Task: estimate the HSE06 on r2SCAN geometries result for a Zn atom (bonded to 5 O; to 4 O without the defect; 2.52 Å from the defect) at interstitial H (charge -1; as a hydroxyl; nearest metals Zn at 2.4 Å, Zn at 2.5 Å, In at 2.9 Å, Zn at 3.0 Å and In at 3.1 Å) in amorphous InZnO_x (In/Zn = 1/2) (remark: such values missed their lab check; a learned potential made the glass; it may ionize in a larger cell; metals trap two of the electrons, and in HSE06 such forms are almost never as stable as charge +1; includes a lasting rearrangement of the glass).
Answer: ⁶⁷Zn quadrupole coupling C_Q (eQV_zz/h) 20.3 MHz

Task: estimate the r2SCAN with semicore states result for a Zn atom (bonded to 4 O at 1.92 to 2.08 Å) in amorphous In-Zn oxide (In:Zn = 1:5) (defect-free, quenched sample 3) (remark: such values missed their lab check; a learned potential made the glass).
Answer: ⁶⁷Zn quadrupole coupling C_Q (eQV_zz/h) 21.7 MHz

Task: estimate the LAK on r2SCAN geometries result for a Zn atom (bonded to 4 O; to 5 O without the defect; 2.64 Å from the defect) at an O vacancy holding one H (charge +1; as H on metal; the missing O was bonded to 1 In, 1 Ga and 2 Zn; nearest metals Ga at 1.8 Å, Zn at 2.0 Å, In at 2.5 Å, Zn at 2.6 Å and Ga at 3.2 Å) in amorphous In-Ga-Zn oxide (In:Ga:Zn = 1:1:4) (remark: such values missed their lab check; a learned potential made the glass).
Answer: ⁶⁷Zn quadrupole coupling C_Q (eQV_zz/h) 36.8 MHz

Q: What does DFT (r2SCAN) give for a Zn atom (bonded to 4 O; 3.38 Å from the defect) at interstitial H (charge -1; as a hydroxyl; nearest metals Zn at 2.3 Å, Zn at 2.5 Å, Zn at 2.8 Å, Zn at 3.0 Å and Zn at 3.4 Å) in amorphous GaZnO_x (Ga/Zn = 1/5) (remark: such values missed their lab check; a learned potential made the glass; metals trap two of the electrons, and in HSE06 such forms are almost never as stable as charge +1; includes a lasting rearrangement of the glass)?
A: The ⁶⁷Zn quadrupole coupling C_Q (eQV_zz/h) is 45.8 MHz and the quadrupolar asymmetry parameter ηQ is 0.61.

Task: estimate the LAK on r2SCAN geometries result for a Zn atom (bonded to 4 O; 2.41 Å from the defect) at an O vacancy holding one H (charge +1; as H on metal; the missing O was bonded to 1 Ga and 3 Zn; nearest metals Zn at 1.8 Å, Zn at 1.9 Å, Zn at 2.8 Å, Ga at 3.0 Å and Zn at 3.2 Å) in amorphous GaZnO_x (Ga/Zn = 1/2) (remark: such values missed their lab check; a learned potential made the glass; includes a lasting rearrangement of the glass).
Answer: ⁶⁷Zn quadrupole coupling C_Q (eQV_zz/h) 43.5 MHz

Task: estimate the LAK on r2SCAN geometries result for a Zn atom (bonded to 4 O; 2.34 Å from the defect) at an O vacancy holding two H (charge +2; as one H on metal and a hydroxyl; the missing O was bonded to 1 In and 3 Zn; nearest metals In at 1.9 Å, Zn at 2.2 Å, Zn at 2.2 Å, Zn at 2.3 Å and In at 3.3 Å) in amorphous InZnO_x (In/Zn = 1/3) (remark: such values missed their lab check; a learned potential made the glass).
Answer: ⁶⁷Zn quadrupole coupling C_Q (eQV_zz/h) 29.5 MHz

Task: estimate the r2SCAN with semicore states result for a Zn atom (bonded to 4 O at 1.96 to 2.03 Å) in amorphous InGaZnO_x (In/Ga/Zn molar ratio 5/1/6) (melt-quench model no. 5, without defects) (remark: such values missed their lab check; a learned potential made the glass).
Answer: ⁶⁷Zn quadrupole coupling C_Q (eQV_zz/h) 16.6 MHz

Task: estimate the DFT (r2SCAN) result for a Zn atom (neighbours O at 1.92, 1.96 and 1.97 Å; H at 1.87 Å; nearest metal In at 2.96 Å; 1.87 Å from the defect) at an O vacancy holding one H (charge +1; as H on metal; the missing O was bonded to 2 In and 1 Zn; nearest metals In at 2.0 Å, Zn at 2.1 Å, In at 2.1 Å, Zn at 2.9 Å and Ga at 3.6 Å) in amorphous InGaZnO_x (In/Ga/Zn molar ratio 2/1/2) (remark: such values missed their lab check; a learned potential made the glass).
Answer: ⁶⁷Zn quadrupole coupling C_Q (eQV_zz/h) 27.3 MHz and quadrupolar asymmetry parameter ηQ 0.20

Q: What does r2SCAN with semicore states give for a Zn atom (bonded to 4 O at 1.90 to 2.05 Å) in amorphous InGaZnO_x (In/Ga/Zn molar ratio 3/2/1) (melt-quench model no. 7, without defects) (remark: such values missed their lab check; a learned potential made the glass)?
A: The ⁶⁷Zn quadrupole coupling C_Q (eQV_zz/h) is -21.3 MHz.

Task: estimate the LAK on r2SCAN geometries result for a Zn atom (bonded to 4 O; 3.55 Å from the defect) at interstitial H (charge -1; as H on metal; nearest metals In at 1.9 Å, In at 2.0 Å, In at 3.0 Å, Zn at 3.5 Å and Zn at 3.6 Å) in amorphous InGaZnO_x (In/Ga/Zn molar ratio 2/1/3) (remark: such values missed their lab check; a learned potential made the glass; usually not the lowest form at this charge; includes a lasting rearrangement of the glass).
Answer: ⁶⁷Zn quadrupole coupling C_Q (eQV_zz/h) -19.1 MHz

Q: What does DFT (r2SCAN) give for a Zn atom (bonded to 5 O; 3.83 Å from the defect) at an O vacancy with one H 3.6 Å away (charge -1; as H on metal; the missing O was bonded to 4 Zn; the metals nearest to the vacant site are Zn at 1.6 Å, In at 1.6 Å, Zn at 1.9 Å, Zn at 3.3 Å and Zn at 3.5 Å) in amorphous InGaZnO_x (In/Ga/Zn molar ratio 1/3/6) (remark: such values missed their lab check; a learned potential made the glass; metals trap two of the electrons, and in HSE06 such forms are almost never as stable as charge +1)?
A: The ⁶⁷Zn quadrupole coupling C_Q (eQV_zz/h) is 17.1 MHz and the quadrupolar asymmetry parameter ηQ is 0.37.

Task: estimate the LAK on r2SCAN geometries result for a Zn atom (bonded to 6 O; 3.66 Å from the defect) at two interstitial H from a split H2 (charge 0; as one H on metal and a hydroxyl; the metals nearest to either H are Zn at 1.7 Å, In at 2.1 Å, Zn at 2.5 Å, Zn at 2.5 Å and In at 2.7 Å) in amorphous InGaZnO4 (cooled at 270 K/ps) (remark: such values missed their lab check; a learned potential made the glass).
Answer: ⁶⁷Zn quadrupole coupling C_Q (eQV_zz/h) 12.1 MHz

Q: What does r2SCAN with semicore states give for a Zn atom (bonded to 4 O at 1.92 to 1.99 Å) in amorphous GaZnO_x (Ga/Zn = 5/1) (melt-quench model no. 6, without defects) (remark: such values missed their lab check; a learned potential made the glass)?
A: The ⁶⁷Zn quadrupole coupling C_Q (eQV_zz/h) is -15.2 MHz.

Q: What does LAK on r2SCAN geometries give for a Zn atom (bonded to 5 O at 1.89 to 2.47 Å) in amorphous GaZnO_x (Ga/Zn = 1/1) (melt-quench model no. 8, without defects) (remark: such values missed their lab check; a learned potential made the glass; the sign means little, as η is near 1)?
A: The ⁶⁷Zn quadrupole coupling C_Q (eQV_zz/h) is -18.3 MHz.

Q: What does DFT (r2SCAN) give for a Zn atom (bonded to 4 O; 2.97 Å from the defect) at an O vacancy with one H 2.8 Å away (charge -1; as H on metal; the missing O was bonded to 2 In and 1 Zn; the metals nearest to the vacant site are In at 1.8 Å, Zn at 1.9 Å, In at 2.5 Å, Zn at 2.7 Å and In at 3.6 Å) in amorphous In-Zn oxide (In:Zn = 5:1) (remark: such values missed their lab check; a learned potential made the glass; it may ionize in a larger cell; metals trap two of the electrons, and in HSE06 such forms are almost never as stable as charge +1)?
A: The ⁶⁷Zn quadrupole coupling C_Q (eQV_zz/h) is 18.8 MHz and the quadrupolar asymmetry parameter ηQ is 0.78.

Q: What does LAK on r2SCAN geometries give for a Zn atom (bonded to 4 O; 3.74 Å from the defect) at an O vacancy with one H 2.5 Å away (charge -1; as H on metal; the missing O was bonded to 2 Ga and 1 Zn; the metals nearest to the vacant site are Ga at 1.4 Å, Zn at 1.6 Å, Ga at 2.9 Å, Ga at 3.4 Å and Zn at 3.4 Å) in amorphous InGaZnO_x (In/Ga/Zn molar ratio 2/3/1) (remark: such values missed their lab check; a learned potential made the glass; metals trap two of the electrons, and in HSE06 such forms are almost never as stable as charge +1)?
A: The ⁶⁷Zn quadrupole coupling C_Q (eQV_zz/h) is 31.3 MHz.